First-principles data

Co/Mo(110) (single adatom, 1.5% biaxial compression) was studied in r2SCAN+rVV10 (remark: functionals disagree on its spin), where its nearest-neighbour distance to Mo at the preferred adsorption site equals 2.39 angstrom, its had at the global-minimum site (zero at the clean surface's outermost atom) equals 1.80 angstrom, its Bader charge in the most favourable adsorption site equals -0.25 e and its magnitude of the adatom's Hirshfeld magnetic moment (spin only) at the lowest-energy site equals 1.97 Bohr magnetons.